Within MS-PBEl, YB₂C(010) surface (Pbam, no. 55) (3.4 Å film) is found to have a WF of 2.51 eV.
Within PBEsol, Ru₅GeSi₄(110) surface (P4/mmm, no. 123) (6.2 Å film) is found to have a WF of 4.95 eV.
A (11-20) film of IrRhZn4Si2 (about 8 Å thick, with Co for the outermost Ir) was studied in vdW-DF-C09, where its WF equals 4.56 eV.
Within PBEsol, TiSi2-type TiGe₂(010) surface (10.7 Å film) is found to have a WF of 4.62 eV.
Within AM05, a (101̄0)-oriented surface of MgLaAu₂Zn₂ intermetallic (P3̄m1, no. 164) (3.9 Å film) is found to have a WF of 3.73 eV.
Within optPBE-vdW, a Cr_{Li}× center in a sheet of lithium chromium bromide (LiCrBr₄) (36-atom cell) is found to have a WF of 5.36 eV.
A (110)-cut slab of MgIr₄ intermetallic (about 13 Å thick ({210} on the underlying cubic axes), with Pt for the outermost Ir) was studied in PBEsol, where its WF equals 5.31 eV.
Within HSE12s, the (10-10) surface of Ti6In2N (P-3m1) (20.4 Å film) is found to have a WF of 4.21 eV.
The (110) surface of SrCa5Zn4 (P4/mmm) (10.4 Å film) was studied in BEEF-vdW, where its WF equals 3.09 eV.
Within r2SCAN, the (100) surface of BaMgIn3 (I-4m2) (4.8 Å film) is found to have a WF of 3.25 eV.
A (101̄0)-oriented surface of Mn₅Ir intermetallic (P6̄2m, no. 189) (11.3 Å film) was studied in LDA, where its WF equals 4.23 eV.
Within PBEsol+SOC, a (110)-oriented surface of TiTa₂ intermetallic (I4/mmm, no. 139) (13.9 Å film) is found to have a WF of 4.76 eV.
A (001)-cut slab of MgZr intermetallic (about 10 Å thick ({100} on the underlying cubic axes), with Cd for the outermost Mg) was studied in LDA, where its WF equals 4.09 eV.
A (010)-oriented surface of Nb₃V₅ intermetallic (Cmmm, no. 65) (11.1 Å film) was studied in PBEsol, where its WF equals 4.77 eV.
Within PBEsol, a (101̄0)-oriented surface of Sc₄PdCu₂Ga intermetallic (R3̄m, no. 166) (5.3 Å film) is found to have a WF of 3.49 eV.
Within r2SCAN, a (100)-oriented surface of strontium magnesium platinum germanide (SrMg₂PtGe) (I4mm, no. 107) (4.4 Å film) is found to have a WF of 2.56 eV.
A (110)-oriented surface of yttrium boride (YB₆) (Pm3̄m, no. 221) (5.8 Å film) was studied in HISS, where its WF equals 5.28 eV. As measured, YB6 (Pm-3m) has a work function of 2.2 eV.
Within SG4, the (100) surface of Sc2ZnAl2 (P4/mbm) (13.1 Å film) is found to have a WF of 3.47 eV.
A (112̄0)-oriented surface of PdNiAuIn₂ intermetallic (P3m1, no. 156) (6.5 Å film) was studied in HSE06, where its WF equals 4.40 eV.
Within PBEsol, a (101)-oriented surface of WFe₅Al₄ intermetallic (P4/mmm, no. 123) (11.3 Å film) is found to have a WF of 4.23 eV.
A (010)-oriented surface of Zr₂CoNi intermetallic (P2₁/m, no. 11) (6.0 Å film) was studied in LDA, where its WF equals 4.21 eV.
A (001) film of ZrPdIn2 (about 10 Å thick (on the ordered crystal's own axes)) was studied in MVS, where its WF equals 4.11 eV.
A (112̄0)-oriented surface of FePt₂Ni₂ intermetallic (R3m, no. 160) (6.6 Å film) was studied in PBEsol, where its WF equals 4.80 eV.
Within PBEsol, a (001)-oriented surface of neodymium titanium germanide (NdTiGe) (P4/nmm, no. 129) (7.8 Å film) is found to have a WF of 2.45 eV.